First-principles data

Task: estimate the r²SCAN result for a near-interface Ge dangling bond with two Si and one Ge back-bonds at SiO₂ on strain-relaxed Si₀.₅Ge₀.₅(001) (0.5 Å into the Si0.5Ge0.5 from interface 2, total charge 0, reaction: Ge-H → bare Ge + H on a nearby anion) (remark: one path at one site in one model; the end is hardly a minimum; the same calculation in HSE06 missed its lab check).
Answer: reverse barrier 0.01 eV and reaction energy (final less initial state) 1.88 eV

Task: estimate the HSE06 at r²SCAN's lattice result for C on As's site next to a vacancy of As in zinc-blende GaAs (F-43m) (charge 0, C1 symmetry, local vibrational mode: the highest of 3, mainly a stretch of Ga-C).
Answer: harmonic wavenumber (64-site cell, one k-point) 638 cm-1